Simulation summary

When the (100) surface of VWSi4 in C2/m (15.7 Å film) is calculated with PBE, the average nearest-neighbor distance ⟨dNN⟩ is 2.547 Å, the slab thickness d between the centres of the outermost atoms is 14.14 Å and the minimum nearest-neighbour distance is 2.497 Å.

We ran LDA on a (110) film of Nb (about 9 Å thick) and found that its work function Φ is 4.8 eV.

When a Ga-on-Pt substitution in orthorhombic CoPtSi2 in Pmn21, no. 31 (on 1 of 8 sublattice sites) is calculated with r2SCAN, the near-Fermi-level density of states (DOS, window half-width ≈ 0.4 eV) is 0.260 states/eV per atom.

When a neutral As antisite on the Mg site (site 1 of 7) in orthorhombic Mg10InAs in Amm2, no. 38 (36-atom cell, μi = μi(pure element)) is calculated with PBE (remark: doubtful: it includes the strain energy of another functional's geometry), the defect formation energy is -0.6 eV.

When a Fe-on-Ni substitution (next to 8 Al) in tetragonal MnNi3Al2 in P4/mmm, no. 123 (on 1 of 12 sublattice sites) is calculated with r2SCAN, the substitutional energy is 0.8 eV.

We ran PBEsol on a Cu-on-Cd substitution in rhombohedral ordered Zn0.5Cd0.5Ge0.5Si0.5O3 in R3, no. 146 (on 1 of 4 sublattice sites) and found that its substitutional energy is 1.8 eV.

When a sheet of Pt2S2SeTe in P3m1 (1 layer) is calculated with PBE+D3(BJ), the cleavage energy is 0.8 J/m2.

We ran LAK on monoclinic Y3Sc3FeSbP in Pm, no. 6 and found that its ΔHf is -0.5 eV per atom.

We ran PBE+D3(BJ) on the (11-20) surface of In2NP in P3m1 (3.8 Å film) and found that its conduction band minimum below the vacuum level is 3.7 eV.

We ran PBE+D3(BJ) on monoclinic ordered In0.5Al0.25Ga0.25Se0.5Te0.5 in Pm, no. 6 and found that its density is 5.204 g/cm³, its average nearest-neighbor distance ⟨dNN⟩ is 2.581 Å, its lattice parameter a is 7.003 Å, its lattice parameter b is 4.031 Å, its unit-cell parameter c is 8.676 Å and its cell angle beta (conventional cell) is 105.5 deg.

When monoclinic In3Al3Sb3PAs2 in Cm, no. 8 is calculated with MACE-MPA-0+D3(BJ) (machine-learned potential), the ΔHf is -0.2 eV per atom.

When a neutral H interstitial in CuHfTiSb3 in Pmm2 (24-atom cell) is calculated with PBEsol, the largest displacement of a host atom is 0.081 Å.

We ran PET-MAD-S 1.6 (machine-learned potential) on tetragonal ordered Sc0.5In0.5N in P4/mmm, no. 123 and found that its C44 is 134.6 GPa, its Poisson's ratio (Hill) is 0.236, its longitudinal wave speed cL in a polycrystal is 7.459 km/s, its shear sound speed (polycrystalline) is 4.386 km/s and its θD from the mean sound velocity is 632.5 K.

When cubic MnW3 in Fm-3m, no. 225 is calculated with PBEsol, the ΔHf is 0.1 eV per atom.

When the (010) face of orthorhombic PdNiSi2 in Pmc21, no. 26 (17.8-Å-thick slab) is calculated with PBEsol, the near-Fermi-level density of states (DOS, window half-width ≈ 0.2 eV) is 0.424 states/eV per atom.

We ran rev-vdW-DF2 on trigonal Sc2Ge2Te5 in P-3m1, no. 164 and found that its lattice parameter a is 4.168 Å and its unit-cell parameter c is 17.07 Å.